At the rev-vdW-DF2 on r2SCAN+rVV10 geometries level, single yttrium adatom on suspended monolayer MoTe₂ (1H polytype) without defects (remark: not checked against measurements; assumes that the spin changes freely) shows a penetration barrier through the sheet from the most stable site of 2.22 eV.

According to scalar-relativistic r2SCAN, the Co–Ge pair (neutral atoms, isolated) (lowest state found, impact parameter b = 0, vs. Ecm) (remark: not checked against measurements) has a r_min(E = 300 eV) of 0.774 Å, a r_min(E = 1000 eV) of 0.547 Å and a r_min(E = 3000 eV) of 0.3863 Å.

At the r2SCAN+rVV10 level, tetrakis(tert-butoxo)hafnium adsorbed on a full inhibitor layer of butylphosphonic acid (bound by BuPO3H2 → PC4H10O3* + ½ H2; 5.4 per nm²), less one molecule per cell, on bare Cu(111) (1.48 nm² cell) (remark: the reference layer relaxed to a lower form) shows a nearest-neighbor distance from the molecule's C to inhibitor H of 2.68 Å, a vertical distance of the precursor's Hf above the undisturbed layer's highest heavy atom of 3.5 Å and a net Bader charge on the adsorbed molecule of 0.02 e.

According to PBE0-D3(BJ), gaseous SiF3(dmae) (dmae: 2-dimethylaminoethoxo) has an electric dipole moment of 6.62 D, an energy of the highest occupied molecular orbital of -8.40 eV, a theoretical energy difference between the LUMO and the HOMO of 7.94 eV, a zero-point vibrational energy (ZPVE) of 412.7 kJ/mol, an entropy at 298 K and standard pressure of 421 J/(mol K) and a harmonic wavenumber of the most intense infrared absorption of 864 1/cm.

At the RPBE//rev-vdW-DF2 level, W(OH)* → WO* + H* on W(110) shows an activation energy (Ea) relative to the adsorbed reactant state of 1.18 eV.

At the r2SCAN with semicore states level, a Zn atom (bonded to 4 O at 1.92 to 2.15 Å) in amorphous In-Ga-Zn oxide (In:Ga:Zn = 4:1:1) (defect-free, quenched sample 2) (remark: such values missed their lab check; a learned potential made the glass; the sign means little, as η is near 1) shows a ⁶⁷Zn NMR quadrupolar coupling parameter C_Q of -15.9 MHz.

According to transition-state theory on ωB97M-V, the gas-phase reaction RhCl(PF3)2 + H2 → RhH(PF3)2 + HCl (remark: not checked against measurements; the saddle lies below the separated products; oxidative addition wasn't searched) has a log10 of the pseudo-first-order rate constant in s⁻¹ at 100 Pa of co-reactant and 200 °C of -0.2, a log10 of the pseudo-first-order rate constant in s⁻¹ at 100 Pa of co-reactant and 300 °C of 1.2 and a log10 of the pseudo-first-order rate constant in s⁻¹ at 100 Pa of co-reactant and 400 °C of 2.3.

According to DFT (PBEsol), (Y, Li) co-doped anatase TiO₂ (1 Y_Ti + 1 Li_i in 8 f.u.) (most stable of the configurations tested, unstressed P1 structure, axes as in ideal anatase with a ≤ b, single-domain constant-strain values at 0 K) (remark: the same calculation in r2SCAN+rVV10 missed its lab check; functionals give different space groups; the cell is polar, so this may be a frozen ferroelectric's response) has an average static permittivity ⟨εs⟩ of 46.0, a static εr (E ∥ a) of 38.5, a static dielectric constant along b of 76.6 and a static permittivity parallel to the c axis of 22.9.

According to r2SCAN meta-GGA, one C atom replacing Si in the vicinity of the SiO₂/4H-SiC(11̄00) interface (1.1 Å into the 4H-SiC from interface 1, at a site bonded to 3 C + 1 O) (remark: one site in one model; one charge is only metastable; the same calculation in HSE06 missed its lab check) has a position of the +1/0 charge transition level relative to the valence-band maximum of 4H-SiC of -0.39 eV, a position of the 0/-1 charge transition level relative to the valence-band maximum of 4H-SiC of 3.00 eV, a position of the 0/-2 charge transition level relative to the valence-band maximum of 4H-SiC of 2.99 eV and a position of the -1/-2 charge transition level relative to the valence-band maximum of 4H-SiC of 2.99 eV.

At the r2SCAN+rVV10 level, a freestanding (110)-oriented cubic Fm-3m ZrO₂ thin film with a thickness of 12 cation layers (clean slab with symmetry constraints) (remark: not checked against measurements; keeps its phase only while its symmetry is held; the k-mesh can miss a band edge) shows an ionization energy averaged over both surfaces of 5.19 eV, an Eea averaged over the two sides of 1.76 eV and a theoretical band gap (counting any surface states) of 3.44 eV.

According to ωB97M-V//r2SCAN+rVV10, the etch step *Zn + *OH + HF(g) → *Zn-F + H2O(g) (HF turning OH into H2O) on hydroxylated wurtzite ZnO(0001), with 5.6 bridging OH per nm² (in-plane supercell area: 1.08 nm2) (remark: not checked against measurements; a higher saddle may lie on the way; the polar slab has an unscreened field; the product is barely a minimum; the saddle covers only a later part of the step; the saddle covers only part of the step) has a reverse activation energy from the adsorbed products of 0.03 eV.

According to LC-ωPBE-D3(BJ)/SMD//B3LYP-D4, the aqueous cleavage of the Si-Si bond of SiF3-SiH3 (a cluster model of silicon) by water (3 further explicit waters, in pure water, associative path) (remark: this method missed its lab check) has a ΔGRC relative to isolated reactants (T = 25 °C) of 23.4 kJ/mol, a ΔG at 25 °C from the separated reactants to the first transition state (Si–O bond formation with hydrogen transfer) of 51.4 kJ/mol, a Gibbs free energy of the intermediate (adduct) relative to the separated reactants at 25 °C of 18.6 kJ/mol, a G(TS2) − G(separated reactants) for Si–Si breaking with 3 H transfers at 25 °C of 112.7 kJ/mol and a relative Gibbs energy of the post-reaction complex (25 °C, separated reactants as zero) of -84.2 kJ/mol.

At the r2SCAN+rVV10//rev-vdW-DF2 level, CO₂ on the mixed aluminum/scandium-terminated Al₃Sc (111) surface (remark: the same calculation in rev-vdW-DF2 missed its lab check) shows a binding energy to the surface (negative if bound) of -1.32 eV and a formation energy w.r.t. H₂O(g) + CH₄(g) + H₂(g) of 1.00 eV.

According to RPBE on rescaled rev-vdW-DF2 geometries, Ir(111) with subsurface interstitial H (weakest-bound H at 15.5 atoms/nm² (9/cell), most stable subsurface site at depth ≤ 2.15 Å, others still adsorbed) (remark: the same calculation in rev-vdW-DF2 missed its lab check on pure metals) has an E_rel with respect to H_ads of 0.99 eV.

According to DFT (PBEsol), tetragonal (P42/nmc) Hf0.5Zr0.5O2 (clamped to the polar phase's (001) plane at -1% biaxial strain, in its own lowest orientation, one quasi-random Hf16Zr16O64 cell) (remark: not checked against measurements) has a theoretical band gap of 4.24 eV.

According to B3LYP-D4/C-PCM with no outer waters, the [In(C₁₀H₁₂N₂O₈)(OH)]²⁻ dianion in the aqueous phase (distorted capped trigonal prismatic, singlet, ligand bound by 2 amine N and 4 carboxyl O; ligand, in any protonation state: ethylenediaminetetraacetate) has a shortest In–O(carboxyl) bond length of 2.244 Å, a greatest interatomic distance between indium and a carboxyl oxygen bonded to it of 2.333 Å, an In–N(amine) distance of 2.426 Å and an indium–hydroxide bond length of 2.102 Å.

According to r2SCAN meta-GGA, an In atom (bonded to 6 O; 2.89 Å from the defect) at interstitial H (charge +1; as a hydroxyl; nearest metals Ga at 2.5 Å, Ga at 2.6 Å, Ga at 2.7 Å, In at 2.8 Å and Zn at 2.8 Å) in amorphous InGaZnO4 (cooled at 270 K/ps) (remark: not checked against measurements; a learned potential made the glass; without the cell's charged background, about 0.2 eV higher per unit of positive charge; with the core hole its sign may differ) has an initial-state ΔBE(In 1s) vs. the In mean in the defect-free film of 0.00 eV and an In 1s binding energy shift without final-state effects, relative to the same atom in the absence of the defect of 0.06 eV.

At the DFT (PBEsol) level, tetragonal (P42/nmc) Hf0.5Zr0.5O2 with Te on 3.12% of the cation sites (stress-free, one quasi-random Zr16Hf15TeO64 cell) (remark: the same calculation in r2SCAN+rVV10 missed its lab check; functionals disagree widely) shows an average clamped static dielectric constant of 64.7, an ε_min^S (static, smallest principal value) of 20.4, an intermediate principal low-frequency dielectric constant at constant strain, ionic plus electronic of 85.3 and a maximum principal value of the clamped static dielectric tensor (constant strain) of 88.6.

According to scalar-relativistic PBE0, the Kr–Tl pair (neutral atoms, isolated) (lowest state found, E(AB) − E(A) − E(B)) (remark: not checked against measurements; lacks spin-orbit coupling, which matters here) has an interaction potential at an internuclear distance of 3 Å of 0.168 eV, an interaction potential at an internuclear distance of 3.25 Å of 0.045 eV and an interaction potential at an internuclear distance of 3.5 Å of 0.000 eV.

According to transition-state theory on rev-vdW-DF2//r2SCAN+rVV10, the reaction N-H* + MoCl5 → N-MoCl4* + HCl at a full inhibitor layer of butylamine (bound by BuNH2 → C4H11N*; 1.7 per nm²) on amorphous Si3N4 with 4.3 NH2 and 4.3 NH per nm² (1.16 nm² cell, gas at 10 Pa) (remark: not checked against measurements; its edge-sharing tetrahedra may be unusually reactive; its electronic state is in doubt; one patch of a glass that a learned potential made; the separated products may be too high; the slab has a lower form; with estimated vibrations) has a 400 °C desorption rate constant of the gaseous product, as log10(k/s⁻¹) of 12.4.

According to r2SCAN meta-GGA, H_i near the a-Al₂O₃/a-InGa₃Zn₂O₈ interface (distance to interface 2 = 5.7 Å, in a-Al₂O₃, CN(O) = 1 at q = +1, CN(Al) = 2 at q = -1, EF - E_VBM(a-InGa₃Zn₂O₈) = 0, μ referenced to H₂ molecules) (remark: one site in one model; its depth differs with its charge; not checked against measurements) has a defect formation energy in charge state -1 of 3.72 eV.

At the harmonic transition-state theory on r2SCAN+rVV10//rev-vdW-DF2 level, the reaction Ti(C2H5)CpCl2* → TiCpCl2* + C2H5* on Al-terminated γ-TiAl(110) (remark: the same calculation in rev-vdW-DF2 missed its lab check on barriers; the energy of spin polarization is rev-vdW-DF2's; the program warned about an electronic state; the barrier may be far too high, as the path may not begin at the reactant's lowest pose; the slab's lower magnetic state isn't used) shows a log10 k_fwd (s⁻¹) at 200 °C of -1.7, a log10 k_fwd (s⁻¹) at 300 °C of 1.0, a log10 k_fwd (s⁻¹) at 400 °C of 2.9 and a lg(k_rev/s⁻¹) at 300 °C, site-normalised, unit coverages of -4.4.

At the DD-RSH-CAM level, a Si atom occupying an As lattice site in monoclinic arsenic telluride (Wyckoff letter i, multiplicity 4, bonded to 6 Te, mean bond length 2.87 Å) (remark: spin-orbit coupling matters here, and is left out; a charge may not be stable; this method missed its lab check) shows an E(+1/0) - E_VBM of 0.31 eV, an E_CBM - E(+1/0) of 0.29 eV, an E(0/−1) - E_VBM of 0.36 eV and an E_CBM - E(0/−1) of 0.24 eV.

At the r2SCAN meta-GGA level, 4.5×10²⁰ cm⁻³ Sb-doped SiC (polytype 3C, F-43m, Si-site dopant fraction 0.926%) (neutral dopants arranged periodically, fixed undoped r2SCAN cell, without spin-orbit interaction) (remark: not checked against measurements) shows a number of delocalised electrons contributed per dopant of 1.